Calculated properties

At the r²SCAN+rVV10 level, Pnma ZrPtGe (100)/P-6m2 WN (10-12) (remark: the work of separation and contact potential missed their lab checks) shows a junction contact potential of -1.13 eV.
At the r²SCAN+rVV10 level, I4_1md NbAs (001)/I4/mmm Gd2BiO2 (001) shows a junction contact potential of -0.30 eV.
At the r²SCAN+rVV10 level, I4_1/amd YSi2 (001)/Cmcm ZrSi2 (010) (remark: the work of separation missed its lab check) shows a junction contact potential of 0.51 eV.
At the r²SCAN+rVV10 level, Pm-3m ZrRu (100)/Pnnm PtGe2 (101) (remark: the work of separation and contact potential missed their lab checks) shows a junction contact potential of -0.16 eV.